DFT (PBEsol) run on Zn4HgCdMg6O12 in P1 finished: average distance between Hg and its 4 nearest neighbours = 2.239 Å
DFT (r2SCAN) run on Cd6Zn3HgSe2Te8 in C2 finished: average distance between Hg and its 4 nearest neighbours = 2.834 Å, average distance between Zn and its 4 nearest neighbours = 2.665 Å
DFT (r2SCAN) run on ZnHgCd2S2Se2 in Aem2 finished: average distance between Hg and its 4 nearest neighbours = 2.620 Å
DFT (PBEsol) run on ZnHgCd3Te5 in P1 finished: average distance between Hg and its 4 nearest neighbours = 2.815 Å
DFT (PBEsol) run on HgZn5S4Se2 in Cm finished: average distance between Hg and its 4 nearest neighbours = 2.536 Å, average distance between Zn and its 4 nearest neighbours = 2.368 Å